Simulation summary

HSE06 run on Hf3NiIr2Cu3Al3 (Imm2) finished: theoretical band gap = 0.00 eV
PBEsol+DMFT run on AlNb2B6 (P6/mmm) finished: theoretical band gap = 0.00 eV
r2SCAN run on HfIrRh2 (P4/mmm) finished: theoretical band gap = 0.00 eV
AM05+SOC run on Ga4Sb3P (P-43m), under uniaxial strain of -4.5% in the [111] direction, other dimensions fixed finished: theoretical band gap = 0.00 eV